ωB97M-V//ωB97X-D3(BJ) run on gaseous TaCl⁺, quartet, cation of: tantalum monochloride (remark: the doublet is spin-contaminated, so the true gap may differ much) finished: electronic energy of the doublet relative to the quartet = 0.22 eV
PBEsol run on P21/c monoclinic phase of Hf₀.₅Zr₀.₅O₂ with La dopants at 6.25% of cation sites and charge-neutralizing O vacancies at 1.56% of sites, in-plane lattice fixed to the polar phase's (001) plane at +2% biaxial strain, most stable orientation of this phase, one Hf₁₅Zr₁₅La₂O₆₃ special quasirandom structure (remark: not checked against measurements) finished: energy relative to the polar Pca21 film = -53.6 meV per formula unit
HSE06-D3(BJ)//r2SCAN+rVV10 run on otherwise H-covered GaN(0001), reaction NH2* + H* → NH3(g) (recombinative desorption) at two neighbouring top atoms (Ga-NH2 and Ga-H), H on three top atoms in four, 1.05 nm² cell (remark: not checked against measurements; the surface rearranged as it relaxed) finished: reaction energy (to the separated products) = 2.95 eV, reaction energy (to the adsorbed products, before desorption) = 1.17 eV, desorption energy of the gaseous product = 1.78 eV
r²SCAN run on monoclinic hafnium zirconium oxide (HfZrO₄) (Pc), V_O–V_Hf pair, chemically ordered alloy, most stable configuration at every charge state (remark: the supercell may bias an open shell's anisotropy; not checked against measurements) finished: slope of the formation energy with tensile biaxial strain in the (001) plane (charge -3, Fermi level at the valence band top) = -52 meV/%, slope of the formation energy with tensile strain under uniaxial stress along [100] (charge -3, Fermi level at the valence band top) = 43 meV/%
rev-vdW-DF2 run on dissociation of adsorbed Ir(C₂H₅)(CO)₃ into adsorbed Ir(C₂H₄)(CO)₃ and H on Ir(111) (remark: this method missed its lab check; a ligand is bound by another atom than usual; only an estimate, as no saddle converged; further bonds break past the saddle) finished: activation barrier from the adsorbed reactant = 0.38 eV
r2SCAN+rVV10 run on amorphous HfO₂ with 6.7 OH groups/nm², F atom (bonded to Hf of the surface; accepting an H bond from O) of reacted F2 (split into 2 × F (on Hf)), adsorption density 0.84 nm⁻² (remark: one small patch, and a learned potential made the glass; other products may be lower) finished: bond length F-Hf (to the surface) = 2.01 Å, hydrogen-bond length from H to its acceptor (accepted from O) = 1.52 Å, height above the adsorbate-free surface's top heavy atom = -0.1 Å
r2SCAN+rVV10 run on bare (110) face of tungsten, inhibitor layer of trimethoxy(propyl)silane (bound by Si(nPr)(OMe)3 → SiC5H13O2* + CH2O* + ½ H2), simulation cell cross-section 1.48 nm² (remark: this method missed its lab check on layers' densities and losses) finished: reaction energy per added molecule (from 0 to 0.7 per nm²) = -2.94 eV, reaction energy per added molecule (from 0.7 to 1.3 per nm²) = -2.78 eV, reaction energy per added molecule (from 1.3 to 2 per nm²) = -1.34 eV
r2SCAN on rescaled PBEsol geometries run on Co (P63/mmc), free-standing 0.93 nm diameter [10-10] nanowire, 28 atoms per repeat (remark: this method missed its lab check on elements' work functions) finished: work function = 4.35 eV
HSE06 on r2SCAN geometries run on amorphous In-Ga-O with In:Ga = 1:1, Ga atom (bonded to 4 O; 3.94 Å from the defect) at an O vacancy (charge 0; the missing O was bonded to 2 In and 1 Ga; nearest metals In at 1.6 Å, In at 1.8 Å, Ga at 2.2 Å, Ga at 3.6 Å and Ga at 3.7 Å) (remark: such values missed their lab check; a learned potential made the glass) finished: quadrupole coupling C_Q of ⁷¹Ga = 7.1 MHz
r2SCAN-D4//ωB97X-D3(BJ) run on the gas-phase dissociative ionization e⁻ + TaCl5(PMe3) → TaCl5⁺ + PMe3 + 2 e⁻ (remark: not checked against measurements) finished: thermochemical threshold energy at 0 K = 11.45 eV
r2SCAN+rVV10 run on Si(100)(2×1) with two H atoms per dimer (one on each Si), etch step (*Si)2(*SiH)SiH + HCl(g) → (*Si)2SiHCl + *SiH2 (HCl breaking the Si-Si dimer bond; biaxially strained by -2%), supercell cross-section 1.14 nm² finished: Si-Cl distance at the transition state (a bond that the reaction forms) = 3.16 Å, Si-H distance at the transition state (a bond that the reaction forms) = 1.70 Å, Cl-H distance at the transition state (a bond that the reaction breaks) = 1.94 Å, Si-Si distance at the transition state (a bond that the reaction breaks) = 2.89 Å, lower bound on the transition state's imaginary frequency = 588 cm-1
DD-RSH-CAM + a hydrogenic model with r2SCAN's band mass run on aluminum arsenide (AlAs), Si_Al (remark: this method missed its lab check) finished: transition level above valence band (+1/0) = 2.19 eV, transition level below conduction band (+1/0) = 0.04 eV [experiment: AlAs (F-43m): defect level below the conduction band = 0.07 eV (for Si, donor), defect level below the conduction band = 70 meV (for Si, donor, approximate value, photoluminescence and cathodoluminescence)]